First-principles data

HSE06 run on rhombohedral LaAl(BO3)2 (R32) finished: net magnetic moment = 0.00 μB/atom
r2SCAN run on orthorhombic HfReB4 (Cmmm) finished: net magnetic moment = 0.00 μB/atom
r2SCAN run on orthorhombic Na2SnO2 (P212121) finished: net magnetic moment = 0.00 μB/atom
r2SCAN+U+rVV10 run on rhombohedral Rb2CuMnCl6 (R-3m) finished: net magnetic moment = 0.40 μB/atom
PBE run on cubic Mn5Co7Si4 (P-43m) finished: net magnetic moment = 1.12 μB/atom
PBE run on SrSiF6 (I4/m) finished: net magnetic moment = 0.00 μB/atom
HSEsol run on trigonal AgBiSnSe3 (P3m1) finished: net magnetic moment = 0.00 μB/atom
r2SCAN+rVV10 run on monoclinic CsHg2Cl5 (C2/m) finished: net magnetic moment = 0.00 μB/atom
r2SCAN run on monoclinic Gd8Mg5Ni4 (P2/m) finished: net magnetic moment = 0.00 μB/atom
r2SCAN run on tetragonal PbVO3 (P4/nmm) (remark: the magnetic order is undecided) finished: net magnetic moment = 0.00 μB/atom
r2SCAN run on tetragonal PdPtSe2 (P42/m) finished: net magnetic moment = 0.00 μB/atom
PBE run on δ-RbPbI3 finished: net magnetic moment = 0.00 μB/atom
r2SCAN run on CsNdRu4As4 (P4/mmm) (remark: 4f moments left out) finished: net magnetic moment = 0.00 μB/atom
PBEsol run on tetragonal CoSe (P4/nmm) finished: net magnetic moment = 0.00 μB/atom
r2SCAN run on monoclinic Li4Zn2Fe3S7 (C2) finished: net magnetic moment = 0.00 μB/atom
r2SCAN run on tetragonal FeZn (P4/mmm) finished: net magnetic moment = 1.26 μB/atom
r2SCAN run on tetragonal LaPt3P (P4/nmm) finished: net magnetic moment = 0.00 μB/atom
r2SCAN run on tetragonal ThUN2 (I41/amd) finished: net magnetic moment = 0.00 μB/atom
r2SCAN run on monoclinic RuPdSb6 (C2/m) finished: net magnetic moment = 0.00 μB/atom
r2SCAN run on tetragonal LaInSb2 (P4/nmm) finished: net magnetic moment = 0.00 μB/atom
r2SCAN+rVV10 run on tetragonal MnRhP (P4/nmm) finished: net magnetic moment = 0.00 μB/atom; vs experimental value: MnRhP (Fe2P type, P-62m): saturation moment per atom 1 μB
r2SCAN run on monoclinic RhO(OH) (P21/m) finished: net magnetic moment = 0.00 μB/atom
r2SCAN run on orthorhombic NiThSe3 (Pnma) finished: net magnetic moment = 0.00 μB/atom
r2SCAN run on tetragonal NaTlTe2 (I-42d) finished: net magnetic moment = 0.00 μB/atom
PBE run on cubic KNiH3 (Pm-3m) finished: net magnetic moment = 0.00 μB/atom
HSE06 run on triclinic AgCuF5 (P-1) finished: net magnetic moment = 0.00 μB/atom
PBE0 run on KBiF6 (P312) finished: net magnetic moment = 0.00 μB/atom
r2SCAN+D4 run on orthorhombic MoTeS (Pmma) finished: net magnetic moment = 0.00 μB/atom
r2SCAN+U run on CoZrI5Br (C2/m) finished: net magnetic moment = 0.00 μB/atom
r2SCAN+D4 run on tetragonal AuCl (I41/amd) finished: net magnetic moment = 0.00 μB/atom
r2SCAN run on Li3Fe5O8 (P1) finished: net magnetic moment = 0.19 μB/atom
PBE run on GdYSc2O6 (Pmc21) finished: net magnetic moment = 0.00 μB/atom